DFT results

Q: What does r²SCAN+rVV10 give for the reaction PH3(g) → PH2* + H* (dissociative adsorption; PH2 goes to the In atom and H to the Sb atom) at two bonded surface atoms (bare In and bare Sb) on bare InSb(110) surface (1.80 nm² supercell)?
A: The d(P–In) at the TS (bond formed) is 2.58 Å, the d(H–Sb) at the TS (bond formed) is 1.90 Å, the TS bond length of the P–H bond that is cleaved is 1.89 Å and the lower bound on ν‡ (imaginary mode, absolute value) is 756 cm⁻¹.